With MACE-MPA-0 (machine-learned potential), we obtain for CoAg3Cu2(100) surface (No. 12) (8.2-Å-thick slab) an E_surf of 1.0 J/m^2. With r2SCAN, we obtain for the (101) surface of VCr4Al (P4/mmm) (10.9 Å film) (remark: doubtful) a theoretical E_gap of 0.0 eV. Calculations on a (010)-cut slab of La2C2O (around 9 Å in thickness, indices relative to the ordered structure's axes, outermost C exchanged for B) with PBEsol yield a mean distance to the closest neighbouring atom of 1.992 Å, a distance between the outermost atomic planes of 7.489 Å and a minimum distance d_min from a substitution site to any atom in the rest of the slab of 1.409 Å. With r2SCAN, we obtain for a neutral In vacancy (V_{In}) (site 1 of 3) in Sc2In3N5 (No. 160) (30 atoms/cell) a total magnetic moment per cell of 3 μB and a largest local spin magnetic moment μ_spin of 0.790 μB. Calculations on CsAuTe (No. 51) with r2SCAN yield a heat of formation of -0.8 eV atom⁻¹. Calculations on Zr6MnSn2 (No. 189) with HSE06 yield a theoretical E_gap of 0.0 eV. Calculations on a neutral Zr vacancy (V_{Zr}) in HfZrTi4N6 (No. 156) (48 atoms/cell) with r2SCAN yield an electronic DOS in a window of about ±0.4 eV centered on the Fermi energy of 0.374 states/eV per atom. With r2SCAN, we obtain for a Lu-for-Gd substitution (Lu_{Gd}) in GdTaO4 (No. 13) (substituted fraction x = 1/4) a total magnetic moment per cell of 21 μB and a largest local spin magnetic moment μ_spin of 6.926 μB. Calculations on InAlAs2(11-20) surface (No. 156) (16.6-Å-thick slab) with HSE06 yield a theoretical E_gap of 1.7 eV. Calculations on Mo3Ge2Si4 (I4/mmm) with HSE06 yield a bulk modulus of 215 GPa. With HSE06+D3(BJ), we obtain for a free-standing 2D crystal of PbCdBr2I2 (No. 12) (1 ML) an electron band mass of 0.70 m0. With r2SCAN, we obtain for a Zn-for-Cu substitution (Zn_{Cu}) (site 2 of 2) in SrCu (No. 194) (substituted fraction x = 1/16) (remark: doubtful) an electronic DOS in a window of about ±0.4 eV centered on the Fermi energy of 0.601 states/eV per atom. Calculations on NpPd2Ge2(100) surface (No. 139) (6.2-Å-thick slab) with LDA yield an electronic DOS in a window of about ±0.2 eV centered on the Fermi energy of 2.396 states/eV per atom and a spin polarization near the Fermi level of 74.85 %. With HSE06, we obtain for Sn2Pb2GeSTe4 (No. 44) a median optical transition energy of 2.122 eV. With LDA, we obtain for an In-for-Fe substitution (In_{Fe}) in FeZrBr6 (No. 12) (substituted fraction x = 1/4) (remark: doubtful: the moment doesn't fit the electron count, so bands are partly filled on this k-mesh) a total magnetic moment per cell of 3.4 μB and a largest local spin magnetic moment μ_spin of 3.405 μB. Calculations on GaB3N3P(11-20) surface (No. 156) (7.2-Å-thick slab) with rev-vdW-DF2 (remark: doubtful: it includes the strain energy of another functional's geometry) yield an E_surf of 0.2 J/m^2.